DFT results

Task: estimate the r²SCAN result for Ba4ZnIr2O10 (Cmc21).
Answer: number of electrons in occupied 2p states per O atom 5.1 and band center ε_2p − E_VBM of occupied O states -3.38 eV